Calculated properties

rVV10 run on zirconium(IV) telluride (space group R-3m, No. 166), isolated sheet, 2L finished: density of states within about 0.2 eV of the Fermi energy = 0.298 states/eV per atom
DFT-r2SCAN run on (10-11)-oriented Rb2Sb2Al2O7 surface (space group P-3m1, No. 164), 12.7 Å thick finished: average nearest-neighbor distance ⟨dNN⟩ = 1.952 Å, slab thickness between the outermost nuclei = 11.64 Å, minimum interatomic distance = 1.652 Å
mBEEF run on BeTl2GeTe4 (space group I-42m, No. 121), Al at the Be position (Al_Be), on 1 of 4 sublattice sites finished: calculated widest band gap in the vicinity of the Fermi level = 0.725 eV, calculated E_LUMO − E_HOMO = 0.000 eV
DFT-PBEsol run on V5MnRu6 (space group Cmmm, No. 65) (remark: not the ground state) finished: enthalpy of formation = -0.20 eV per atom